First-principles data

KAsTe3 (space group Immm) by DFT (PBEsol) → average volume per atom 33.3 Å^3/atom